Calculated properties

When a surface In atom (bonded to 3 P, and to Cl of the adsorbate; 0.4 Å below the adsorbate-free surface's top heavy atom; one of 2 alike) beside intact adsorbed HfCl4 on bare InP(110) (coverage 0.68 per nm²) is calculated with PBEsol ΔSCF on r2SCAN+rVV10 geometries (remark: its lab check passed, but had no case like this; its calibration, in a metal, may not carry over), the In 3d5/2 core ionization energy (relative to the vacuum level of the surface with no adsorbate, calibrated using one experimental peak) is 449.16 eV.